First-principles data

Task: estimate the r2SCAN, for the best-conducting or the mean polarisation result for ScGe$_2$ in Cmcm, orthorhombic (remark: above a zero of ε1 at 2.31 eV that is too damped to count).
Answer: energy of the lowest plasmon for the best-conducting or the mean polarisation 16.67 eV